Relaxed structures from a DFT study of Y on Al's site at the threading edge (a-type) dislocation in AlN (P63mc)

They can include metastable forms and reference structures, such as a clean host or a free molecule. Learned potentials proposed many of the starting structures, and made any amorphous part.

The defect in the dipole's cell (Al339N340Y, charge +1, net moment 1 μB), relaxed in r2SCAN:
680
Lattice="26.4386 0 -0.0002 1.6211 26.9622 -0.0001 0 0 9.9566" pbc="T T T"
Al 18.079 19.355 0.007
Al 19.913 22.075 0.04
N 8.99 9.065 1.827
N 20.915 19.043 1.8
N 23.554 18.996 1.825
N 24.252 21.914 1.83
N 18.9 0.194 1.901
N 22.171 0.154 1.899
N 25.484 0.271 1.897
N 2.364 0.427 1.896
N 15.573 0.385 1.898
N 5.682 0.596 1.898
N 12.258 0.575 1.899
N 8.971 0.669 1.9
N 20.555 2.824 1.894
N 23.792 2.831 1.895
N 0.632 2.938 1.895
N 17.308 2.908 1.897
N 3.946 3.103 1.898
N 14.003 3.09 1.899
N 7.304 3.307 1.902
N 10.652 3.305 1.902
N 18.998 5.522 1.892
N 22.179 5.479 1.89
N 25.369 5.518 1.892
N 2.159 5.643 1.897
N 15.791 5.646 1.898
N 5.455 5.859 1.907
N 12.506 5.868 1.907
N 8.988 6.258 1.933
N 20.657 8.187 1.883
N 23.724 8.177 1.882
N 17.612 8.291 1.884
N 26.783 8.267 1.882
N 3.348 8.456 1.879
N 14.626 8.479 1.881
N 6.224 8.745 1.857
N 11.756 8.76 1.857
N 22.198 10.874 1.874
N 25.187 10.925 1.873
N 19.216 10.959 1.877
N 1.696 11.111 1.876
N 16.28 11.156 1.88
N 4.6 11.365 1.871
N 13.378 11.39 1.873
N 7.493 11.621 1.859
N 10.485 11.628 1.86
N 20.727 13.604 1.867
N 23.684 13.572 1.863
N 17.82 13.833 1.879
N 26.602 13.765 1.871
N 3.068 14.017 1.874
N 14.91 14.056 1.878
N 5.995 14.234 1.87
N 8.989 14.314 1.869
N 11.983 14.251 1.872
N 22.214 16.196 1.85
N 25.093 16.392 1.863
N 19.341 16.486 1.882
N 1.538 16.675 1.873
N 16.44 16.73 1.882
N 4.479 16.876 1.874
N 13.494 16.904 1.879
N 7.476 16.983 1.874
N 10.496 16.992 1.876
N 26.35 19.326 1.869
N 18.064 19.384 1.888
N 2.872 19.508 1.876
N 5.908 19.629 1.879
N 15.085 19.551 1.884
N 8.978 19.679 1.881
N 12.047 19.652 1.882
N 20.08 21.955 1.855
N 16.898 22.131 1.896
N 27.416 22.051 1.894
N 4.187 22.212 1.888
N 7.376 22.311 1.888
N 10.549 22.333 1.889
N 13.718 22.272 1.892
N 22.147 24.393 1.909
N 25.546 24.578 1.899
N 2.419 24.727 1.893
N 18.745 24.656 1.898
N 15.448 24.834 1.897
N 5.706 24.882 1.893
N 8.959 24.971 1.894
N 12.194 24.955 1.895
Y 22.232 20.881 2.267
Al 18.922 2.012 2.474
Al 22.171 1.969 2.473
Al 25.453 2.064 2.475
Al 2.318 2.217 2.476
Al 15.622 2.184 2.476
Al 5.651 2.395 2.477
Al 12.296 2.38 2.477
Al 8.976 2.481 2.477
Al 20.58 4.625 2.476
Al 23.78 4.63 2.476
Al 0.569 4.728 2.478
Al 17.372 4.71 2.477
Al 3.84 4.886 2.482
Al 14.112 4.88 2.481
Al 7.193 5.091 2.504
Al 10.761 5.093 2.501
Al 19.102 7.32 2.48
Al 22.188 7.275 2.478
Al 25.281 7.313 2.479
Al 1.914 7.432 2.482
Al 16.049 7.441 2.482
Al 4.913 7.622 2.483
Al 13.063 7.633 2.483
Al 7.741 7.92 2.486
Al 10.245 7.928 2.487
Al 20.685 9.977 2.479
Al 23.707 9.966 2.477
Al 17.691 10.087 2.48
Al 26.714 10.06 2.478
Al 3.231 10.254 2.478
Al 14.749 10.282 2.479
Al 6.131 10.524 2.475
Al 11.852 10.539 2.476
Al 8.991 10.767 2.477
Al 22.199 12.65 2.475
Al 19.217 12.741 2.479
Al 25.191 12.704 2.475
Al 1.688 12.905 2.474
Al 16.298 12.955 2.479
Al 4.595 13.155 2.475
Al 13.388 13.181 2.477
Al 7.509 13.374 2.478
Al 10.471 13.381 2.479
Al 23.702 15.329 2.473
Al 20.711 15.365 2.478
Al 26.612 15.55 2.473
Al 17.822 15.625 2.483
Al 3.068 15.811 2.474
Al 14.914 15.85 2.479
Al 6.004 16.009 2.476
Al 11.972 16.025 2.479
Al 8.987 16.084 2.477
Al 22.221 17.922 2.463
Al 25.031 18.167 2.461
Al 19.425 18.274 2.487
Al 1.453 18.468 2.472
Al 16.518 18.522 2.481
Al 4.424 18.66 2.474
Al 13.536 18.688 2.478
Al 7.455 18.764 2.475
Al 10.504 18.772 2.476
Al 25.856 21.082 2.452
Al 18.443 21.151 2.456
Al 2.632 21.283 2.468
Al 15.259 21.333 2.473
Al 5.808 21.411 2.471
Al 12.112 21.437 2.474
Al 8.966 21.464 2.473
Al 20.358 23.72 2.456
Al 23.951 23.65 2.459
Al 27.25 23.833 2.466
Al 17.042 23.922 2.471
Al 4.1 23.997 2.47
Al 7.349 24.1 2.472
Al 10.569 24.123 2.473
Al 13.788 24.062 2.474
Al 22.154 26.258 2.469
Al 25.481 26.364 2.475
Al 2.361 26.515 2.473
Al 18.814 26.453 2.472
Al 15.497 26.634 2.474
Al 5.675 26.674 2.473
Al 8.958 26.769 2.474
Al 12.215 26.755 2.474
N 7.716 7.838 4.344
N 10.271 7.843 4.344
N 8.992 10.734 4.333
N 23.709 15.309 4.346
N 22.209 17.886 4.326
N 25.033 18.147 4.335
N 18.917 2.032 4.386
N 22.172 1.986 4.385
N 25.45 2.082 4.385
N 2.321 2.246 4.386
N 15.619 2.209 4.387
N 5.659 2.426 4.391
N 12.291 2.408 4.392
N 8.977 2.506 4.392
N 20.58 4.637 4.38
N 23.78 4.643 4.38
N 0.567 4.745 4.382
N 17.373 4.724 4.383
N 3.84 4.911 4.387
N 14.113 4.901 4.388
N 7.222 5.133 4.397
N 10.739 5.131 4.396
N 19.105 7.317 4.372
N 22.188 7.276 4.371
N 25.278 7.313 4.371
N 1.905 7.426 4.369
N 16.06 7.431 4.371
N 4.893 7.599 4.363
N 13.086 7.608 4.364
N 20.681 9.968 4.366
N 23.708 9.958 4.365
N 26.722 10.046 4.365
N 17.684 10.072 4.368
N 3.24 10.233 4.365
N 14.744 10.261 4.368
N 6.138 10.494 4.356
N 11.848 10.509 4.357
N 22.196 12.639 4.36
N 19.204 12.726 4.364
N 25.203 12.688 4.359
N 1.704 12.884 4.363
N 16.288 12.939 4.37
N 4.612 13.132 4.362
N 13.376 13.158 4.365
N 7.519 13.352 4.353
N 10.465 13.36 4.354
N 20.699 15.348 4.353
N 26.622 15.532 4.358
N 17.828 15.625 4.372
N 3.08 15.791 4.363
N 14.911 15.833 4.37
N 6.013 15.994 4.361
N 11.968 16.011 4.364
N 8.989 16.072 4.361
N 19.477 18.315 4.38
N 1.448 18.452 4.362
N 16.54 18.515 4.375
N 4.422 18.652 4.367
N 13.543 18.68 4.373
N 7.455 18.76 4.369
N 10.507 18.768 4.37
N 25.795 21.066 4.399
N 18.46 21.166 4.379
N 2.607 21.288 4.383
N 15.275 21.337 4.383
N 5.801 21.42 4.378
N 12.119 21.443 4.379
N 8.967 21.471 4.377
N 23.853 23.623 4.395
N 20.385 23.724 4.378
N 17.053 23.941 4.39
N 27.228 23.851 4.384
N 4.095 24.019 4.383
N 7.35 24.119 4.382
N 10.572 24.139 4.382
N 13.793 24.078 4.385
N 22.145 26.279 4.389
N 25.465 26.365 4.391
N 2.358 26.54 4.385
N 18.816 26.475 4.386
N 5.678 26.703 4.386
N 15.496 26.658 4.388
N 8.961 26.793 4.386
N 12.216 26.778 4.387
N 22.482 20.62 4.585
Al 5.438 5.864 4.943
Al 12.522 5.871 4.942
Al 8.985 6.295 4.865
Al 18.897 0.23 4.962
Al 22.175 0.182 4.962
Al 25.48 0.287 4.964
Al 15.567 0.416 4.964
Al 2.364 0.453 4.963
Al 5.683 0.619 4.962
Al 12.254 0.598 4.963
Al 8.969 0.687 4.962
Al 20.558 2.845 4.962
Al 17.308 2.934 4.961
Al 23.795 2.853 4.962
Al 0.629 2.959 4.962
Al 3.943 3.127 4.961
Al 14.004 3.114 4.96
Al 7.304 3.331 4.956
Al 10.65 3.328 4.955
Al 19.004 5.533 4.961
Al 22.181 5.491 4.962
Al 25.365 5.531 4.96
Al 2.147 5.654 4.958
Al 15.803 5.656 4.958
Al 20.659 8.186 4.965
Al 23.724 8.177 4.964
Al 17.617 8.285 4.965
Al 26.779 8.263 4.964
Al 3.34 8.445 4.965
Al 14.635 8.466 4.966
Al 6.225 8.72 4.959
Al 11.756 8.734 4.959
Al 8.991 9.016 4.953
Al 19.21 10.947 4.968
Al 22.198 10.866 4.967
Al 25.194 10.914 4.966
Al 1.705 11.095 4.964
Al 16.274 11.14 4.967
Al 4.611 11.346 4.963
Al 13.369 11.37 4.965
Al 7.504 11.597 4.964
Al 10.476 11.605 4.965
Al 20.721 13.59 4.969
Al 23.691 13.558 4.966
Al 26.616 13.748 4.963
Al 17.814 13.821 4.968
Al 3.084 13.996 4.963
Al 14.897 14.035 4.968
Al 6.008 14.216 4.964
Al 11.971 14.232 4.967
Al 8.989 14.3 4.964
Al 22.217 16.181 4.958
Al 25.094 16.378 4.96
Al 19.365 16.492 4.968
Al 1.546 16.654 4.963
Al 16.438 16.711 4.973
Al 4.487 16.861 4.966
Al 13.488 16.886 4.97
Al 7.479 16.974 4.966
Al 10.493 16.982 4.967
Al 23.528 18.985 4.954
Al 21.047 19.122 5.036
Al 26.325 19.296 4.962
Al 18.094 19.372 4.979
Al 2.86 19.498 4.967
Al 15.095 19.539 4.974
Al 5.904 19.627 4.967
Al 12.049 19.647 4.969
Al 8.977 19.678 4.967
Al 24.017 21.806 5.006
Al 16.89 22.149 4.975
Al 27.37 22.058 4.961
Al 4.174 22.224 4.965
Al 7.372 22.322 4.965
Al 10.548 22.341 4.966
Al 13.718 22.28 4.968
Al 22.148 24.456 4.963
Al 25.515 24.555 4.965
Al 2.41 24.746 4.964
Al 18.735 24.694 4.974
Al 5.704 24.903 4.964
Al 15.443 24.859 4.968
Al 8.958 24.987 4.964
Al 12.192 24.972 4.965
Al 19.968 22.058 5.092
N 6.224 8.744 6.835
N 11.757 8.761 6.835
N 8.99 9.065 6.805
N 4.601 11.365 6.85
N 7.494 11.621 6.838
N 10.485 11.629 6.838
N 20.729 13.609 6.846
N 23.684 13.571 6.841
N 26.603 13.763 6.849
N 5.995 14.234 6.848
N 8.989 14.314 6.847
N 22.219 16.193 6.814
N 25.095 16.388 6.838
N 23.586 18.982 6.823
N 26.36 19.313 6.842
N 18.898 0.202 6.879
N 22.167 0.154 6.877
N 25.474 0.255 6.875
N 2.361 0.423 6.874
N 15.572 0.388 6.876
N 5.681 0.595 6.876
N 12.258 0.576 6.878
N 8.971 0.669 6.878
N 20.556 2.825 6.873
N 23.791 2.83 6.873
N 0.628 2.933 6.874
N 17.308 2.911 6.876
N 3.945 3.101 6.876
N 14.003 3.091 6.877
N 7.304 3.307 6.88
N 10.652 3.305 6.88
N 18.998 5.523 6.871
N 22.179 5.479 6.868
N 25.369 5.517 6.87
N 2.158 5.642 6.875
N 15.79 5.647 6.877
N 5.454 5.858 6.885
N 12.505 5.869 6.885
N 8.988 6.258 6.911
N 20.657 8.188 6.861
N 23.724 8.177 6.86
N 17.613 8.293 6.862
N 26.783 8.266 6.86
N 3.347 8.455 6.858
N 14.626 8.481 6.859
N 22.198 10.875 6.852
N 25.187 10.924 6.851
N 19.217 10.961 6.855
N 1.696 11.11 6.854
N 16.282 11.16 6.858
N 13.379 11.391 6.852
N 17.827 13.845 6.858
N 3.069 14.017 6.852
N 14.912 14.058 6.856
N 11.984 14.251 6.85
N 19.369 16.521 6.854
N 1.539 16.673 6.852
N 16.446 16.735 6.86
N 4.48 16.876 6.852
N 13.497 16.903 6.857
N 7.477 16.983 6.853
N 10.498 16.992 6.854
N 21.013 19.201 6.904
N 18.075 19.396 6.857
N 2.875 19.508 6.853
N 5.909 19.63 6.857
N 15.09 19.551 6.863
N 8.979 19.679 6.859
N 12.05 19.652 6.861
N 24.061 21.796 6.917
N 20.032 21.979 6.887
N 27.39 22.046 6.863
N 16.887 22.133 6.874
N 4.181 22.212 6.866
N 7.375 22.311 6.866
N 10.548 22.333 6.867
N 13.715 22.272 6.869
N 22.13 24.422 6.886
N 25.505 24.526 6.877
N 2.409 24.719 6.873
N 18.747 24.663 6.88
N 15.448 24.836 6.876
N 5.703 24.881 6.871
N 8.958 24.971 6.872
N 12.194 24.955 6.874
Al 22.237 17.902 7.436
Al 19.466 18.324 7.444
Al 22.636 20.511 7.417
Al 25.856 21.054 7.427
Al 18.437 21.161 7.44
Al 2.624 21.282 7.442
Al 15.256 21.334 7.45
Al 5.806 21.412 7.448
Al 23.863 23.613 7.447
Al 20.377 23.703 7.447
Al 27.235 23.825 7.446
Al 17.047 23.923 7.446
Al 4.096 23.995 7.448
Al 22.148 26.265 7.449
Al 25.465 26.337 7.447
Al 18.815 26.456 7.449
Al 18.921 2.016 7.452
Al 22.173 1.968 7.452
Al 25.448 2.055 7.453
Al 2.317 2.214 7.454
Al 15.621 2.186 7.454
Al 5.651 2.394 7.455
Al 12.296 2.38 7.455
Al 8.976 2.481 7.455
Al 20.58 4.626 7.454
Al 23.78 4.629 7.454
Al 0.568 4.725 7.456
Al 17.371 4.711 7.456
Al 3.839 4.885 7.46
Al 14.111 4.881 7.459
Al 7.193 5.09 7.482
Al 10.76 5.094 7.479
Al 19.103 7.32 7.458
Al 22.188 7.275 7.456
Al 25.281 7.312 7.457
Al 1.913 7.431 7.46
Al 16.05 7.442 7.46
Al 4.913 7.621 7.462
Al 13.064 7.634 7.461
Al 7.741 7.92 7.464
Al 10.246 7.928 7.465
Al 20.685 9.978 7.457
Al 23.707 9.966 7.455
Al 17.692 10.089 7.458
Al 26.714 10.059 7.456
Al 3.231 10.254 7.456
Al 14.751 10.284 7.457
Al 6.131 10.523 7.454
Al 11.853 10.54 7.455
Al 8.991 10.767 7.455
Al 19.219 12.745 7.457
Al 22.199 12.65 7.453
Al 25.192 12.702 7.453
Al 1.689 12.904 7.453
Al 16.303 12.962 7.455
Al 4.596 13.155 7.453
Al 13.39 13.182 7.455
Al 7.51 13.374 7.456
Al 10.472 13.382 7.457
Al 23.704 15.325 7.451
Al 20.716 15.371 7.454
Al 26.614 15.545 7.451
Al 17.839 15.644 7.454
Al 3.07 15.81 7.452
Al 14.92 15.852 7.457
Al 6.005 16.009 7.455
Al 11.974 16.026 7.457
Al 8.988 16.084 7.456
Al 25.063 18.149 7.451
Al 1.463 18.466 7.451
Al 16.532 18.526 7.458
Al 4.426 18.66 7.452
Al 13.539 18.687 7.456
Al 7.456 18.764 7.453
Al 10.506 18.772 7.454
Al 12.111 21.437 7.452
Al 8.965 21.464 7.451
Al 7.348 24.099 7.45
Al 10.569 24.123 7.451
Al 13.788 24.062 7.451
Al 2.356 26.509 7.451
Al 15.497 26.634 7.451
Al 5.673 26.673 7.451
Al 8.958 26.768 7.452
Al 12.215 26.755 7.452
N 22.188 7.276 9.35
N 25.278 7.313 9.349
N 1.905 7.426 9.347
N 16.059 7.431 9.349
N 4.893 7.599 9.341
N 13.086 7.607 9.342
N 7.716 7.838 9.322
N 10.27 7.843 9.322
N 20.681 9.967 9.344
N 23.709 9.958 9.343
N 26.722 10.045 9.343
N 17.683 10.071 9.346
N 3.24 10.232 9.343
N 14.743 10.259 9.346
N 6.138 10.493 9.334
N 11.847 10.508 9.335
N 8.992 10.734 9.312
N 22.197 12.636 9.338
N 19.202 12.722 9.341
N 25.205 12.685 9.337
N 1.705 12.883 9.341
N 16.284 12.934 9.346
N 4.612 13.131 9.34
N 13.374 13.157 9.343
N 7.519 13.352 9.331
N 10.464 13.359 9.332
N 20.698 15.343 9.333
N 23.712 15.303 9.325
N 26.624 15.529 9.335
N 17.816 15.611 9.343
N 3.082 15.789 9.342
N 14.906 15.831 9.348
N 6.014 15.994 9.34
N 11.966 16.01 9.342
N 8.989 16.072 9.34
N 22.233 17.851 9.28
N 25.049 18.142 9.318
N 19.42 18.267 9.32
N 1.456 18.45 9.342
N 4.425 18.652 9.346
N 7.456 18.76 9.347
N 10.505 18.768 9.348
N 25.856 21.061 9.343
N 18.917 2.033 9.365
N 22.173 1.988 9.364
N 25.452 2.085 9.361
N 2.321 2.246 9.363
N 15.618 2.211 9.365
N 5.659 2.427 9.369
N 12.29 2.408 9.37
N 8.977 2.506 9.371
N 20.58 4.637 9.358
N 23.78 4.644 9.358
N 0.567 4.745 9.359
N 17.373 4.724 9.361
N 3.841 4.911 9.365
N 14.112 4.902 9.366
N 7.222 5.133 9.375
N 10.739 5.131 9.375
N 19.105 7.317 9.35
N 16.526 18.512 9.354
N 13.538 18.679 9.351
N 22.624 20.611 9.397
N 18.424 21.149 9.365
N 2.619 21.289 9.356
N 15.264 21.336 9.362
N 5.804 21.42 9.355
N 12.116 21.443 9.358
N 8.967 21.472 9.355
N 20.377 23.748 9.37
N 23.867 23.655 9.361
N 17.052 23.94 9.368
N 27.233 23.853 9.363
N 4.097 24.02 9.36
N 7.351 24.119 9.36
N 10.572 24.139 9.361
N 13.792 24.078 9.363
N 22.146 26.283 9.373
N 25.469 26.373 9.362
N 2.36 26.542 9.362
N 18.812 26.485 9.364
N 5.679 26.703 9.364
N 15.496 26.659 9.367
N 8.961 26.793 9.364
N 12.216 26.778 9.365
Al 8.985 6.294 9.843
Al 18.898 0.231 9.94
Al 22.178 0.184 9.938
Al 25.483 0.291 9.939
Al 15.565 0.42 9.942
Al 2.365 0.455 9.941
Al 5.683 0.619 9.94
Al 12.253 0.599 9.941
Al 8.969 0.687 9.94
Al 20.558 2.846 9.94
Al 17.308 2.934 9.94
Al 23.796 2.854 9.939
Al 0.63 2.961 9.939
Al 3.943 3.127 9.939
Al 14.003 3.115 9.939
Al 7.304 3.331 9.934
Al 10.65 3.328 9.933
Al 19.004 5.533 9.939
Al 22.181 5.491 9.94
Al 25.366 5.531 9.939
Al 2.147 5.655 9.936
Al 15.803 5.656 9.936
Al 5.438 5.864 9.921
Al 12.522 5.871 9.92
Al 20.659 8.185 9.943
Al 23.724 8.177 9.942
Al 17.617 8.284 9.944
Al 26.78 8.263 9.942
Al 3.34 8.445 9.943
Al 14.634 8.466 9.944
Al 6.225 8.72 9.937
Al 11.756 8.734 9.938
Al 8.991 9.016 9.931
Al 19.209 10.944 9.946
Al 22.198 10.864 9.945
Al 25.194 10.913 9.944
Al 1.706 11.095 9.943
Al 16.272 11.137 9.944
Al 4.611 11.345 9.942
Al 13.369 11.369 9.943
Al 7.504 11.597 9.942
Al 10.475 11.605 9.943
Al 20.719 13.584 9.947
Al 23.693 13.553 9.946
Al 26.617 13.746 9.942
Al 17.808 13.812 9.945
Al 3.085 13.996 9.941
Al 14.896 14.034 9.945
Al 6.008 14.216 9.943
Al 11.97 14.232 9.945
Al 8.989 14.3 9.943
Al 25.097 16.374 9.944
Al 19.345 16.464 9.949
Al 1.548 16.653 9.942
Al 16.433 16.706 9.949
Al 4.487 16.86 9.944
Al 13.486 16.886 9.948
Al 7.479 16.974 9.944
Al 10.492 16.982 9.945
Al 20.989 18.984 9.932
Al 23.533 18.968 9.937
Al 26.336 19.297 9.943
Al 2.865 19.499 9.946
Al 5.905 19.627 9.945
Al 12.046 19.647 9.947
Al 8.977 19.678 9.945
Al 24.138 21.833 9.901
Al 27.393 22.06 9.945
Al 4.179 22.225 9.943
Al 7.373 22.322 9.943
Al 10.547 22.341 9.944
Al 13.713 22.28 9.947
Al 22.159 24.456 9.938
Al 25.523 24.571 9.94
Al 2.414 24.75 9.941
Al 18.73 24.707 9.944
Al 5.705 24.904 9.942
Al 15.441 24.86 9.944
Al 8.958 24.988 9.942
Al 12.191 24.972 9.943
Al 22.219 16.163 9.951
Al 15.087 19.538 9.951
Al 16.872 22.147 9.954
